Simulation summary

PET-OMat-S (machine-learned potential) run on PdSnIn2 (Cmmm) finished: E_form = -0.13 eV atom⁻¹
MACE-MPA-0 (machine-learned potential) run on ZnPbHg2SeTe3 (Pmm2) finished: mean atomic volume = 35.7 A^3/atom
DFT-r2SCAN run on KGeSb (P6₃mc, #186) finished: me* = 0.08 m₀
DFT-PBEsol run on Ba₂H₂O₂ClBr (P3m1, #156) finished: elastic stiffness constant C33 = 56.15 GPa, elastic stiffness constant C44 = 4.65 GPa, Poisson's ratio (Hill) = 0.362, longitudinal sound velocity vl (polycrystalline) = 3.361 km/s, polycrystalline transverse sound velocity = 1.561 km/s, Debye temperature from elastic constants = 186.7 K
DFT-PBEsol run on Li₂InGaS₃Se (P1, #1) finished: longitudinal sound velocity vl (polycrystalline) = 4.266 km/s, polycrystalline transverse sound velocity = 2.237 km/s, Debye temperature from elastic constants = 266.6 K
HISS run on ZrVO₄ (Pc, #7) finished: computed band gap = 3.81 eV
rVV10 run on TaWS₃Te (P3m1, #156), +3% uniaxial strain parallel to [11̄00] (remark: without LO-TO splitting) finished: maximum zone-center phonon frequency (no LO-TO splitting) = 373 cm^-1
DD-PBE0+SOC run on ullmannite-type IrBiS finished: computed band gap = 0.79 eV
DFT-HSE06 run on Al₂NP (P3m1, #156) (remark: doubtful: the gap is so narrow that the bands may be inverted) finished: me* = 0.23 m₀
MACE-MPA-0 (machine-learned potential) run on Hf₂Mo (Cmcm, #63) finished: softest optical mode frequency at q = 0 (negative if unstable) = 71.91 cm^-1
DFT-PBEsol run on CaZn4Te5 (I-4m2) finished: E_form = -0.55 eV atom⁻¹
PET-OMAD-S (machine-learned potential) run on Ca₂PtZn (Amm2, #38) finished: shear modulus (VRH average) = 22.47 GPa, VRH-averaged elastic modulus E = 58.38 GPa, Poisson's ratio (Hill) = 0.299, longitudinal sound velocity vl (polycrystalline) = 3.613 km/s, polycrystalline transverse sound velocity = 1.935 km/s, Debye temperature from elastic constants = 224.4 K
DFT-r2SCAN run on AgCuIn (I4mm, #107), (100) in-plane biaxial strain of -4.5% (remark: without LO-TO splitting) finished: maximum zone-center phonon frequency (no LO-TO splitting) = 162 cm^-1
TASK run on Sc2In2AlN5 (R3m) finished: computed band gap = 2.67 eV
PET-OMAD-S (machine-learned potential) run on CuPd₂Sn (P4/mmm, #123) (remark: doubtful: the cell and its end members may not have kept one structure) finished: mixing enthalpy with respect to Pm3̄m Pd₃Sn and Pm3̄m Cu₃Sn = -29.85 meV/atom
DFT-r2SCAN run on VRuIrGa (F-43m), at 1.5 GPa finished: mean atomic volume = 13.5 A^3/atom
DFT-HSE06 run on Ca2Y4SO7 (R3m) finished: computed band gap = 4.80 eV
DFT (LDA) run on RuAgZn₂ (P4/mmm, #123) finished: density of states within about 0.2 eV of the Fermi energy = 0.400 states/eV per atom, mean Fermi speed = 4.591 10⁵ m/s
DFT-PBEsol run on Ag4Si (Cmmm) finished: longitudinal sound velocity vl (polycrystalline) = 4.153 km/s, polycrystalline transverse sound velocity = 1.935 km/s, Debye temperature from elastic constants = 251.0 K
OFR2 run on ZrTiN₂ (P4/mmm, #123) finished: mean atomic volume = 10.8 A^3/atom
DD-RSH-CAM run on KSc₂NbO₆ (C2/m, #12) finished: computed band gap = 6.35 eV
PET-OMat-S+D3(BJ) (machine-learned potential) run on CdGa₄Bi₄Te (R3m, #160), (112̄0) in-plane biaxial strain of -1.5% (remark: without LO-TO splitting) finished: maximum zone-center phonon frequency (no LO-TO splitting) = 197 cm^-1
DFT-HSE06 run on CaZn₃Ge (I4mm, #107) (remark: doubtful: it includes the strain energy of another functional's geometry) finished: E_form = -0.32 eV atom⁻¹
DFT-HSE06 run on CdLaPt2Al2 (P-3m1) finished: K0 = 107 GPa
DFT-r2SCAN run on SrSn₃S₄ (R3̄m, #166) finished: directionally averaged hole effective mass (harmonic mean) = 0.181 m₀
r²SCAN+D3(BJ) run on zinc tantalate (ZnTa₂O₆) (P4₂/mnm, #136), under uniaxial strain of +3% in the [001] direction, other dimensions fixed finished: mean electronic dielectric constant ε∞ = 5.147, mean long-wavelength refractive index = 2.269, ne − no = 0.088
r²SCAN+rVV10 run on TiSnTe4 (P3m1), +1.5% biaxial strain in the (0001) plane finished: softest optical mode frequency at q = 0 (negative if unstable) = 17.59 cm^-1
DFT (LDA) run on La2Fe2Al2C (C2/m) finished: density of states within about 0.4 eV of the Fermi energy = 0.779 states/eV per atom
DFT-r2SCAN run on In₃Al₂N₂As₃ (R3m, #160) finished: density of states within about 0.2 eV of the Fermi energy = 0.122 states/eV per atom
DFT-r2SCAN run on ScMo₅ (P4/mmm, #123) finished: computed band gap = 0.00 eV
DFT-r2SCAN run on InAl₃Sb₄ (P4̄3m, #215) finished: softest optical mode frequency at q = 0 (negative if unstable) = 54.29 cm^-1, Tr(κL)/3 at 300 K = 22.03 W m-1 K-1, mean phonon thermal conductivity κph at 300 K, excluding phonon-isotope scattering = 22.37 W m-1 K-1
PET-MAD-S 1.6 (machine-learned potential) run on TiPdCu (I4mm, #107) finished: elastic stiffness constant C44 = 67.58 GPa, Poisson's ratio (Hill) = 0.363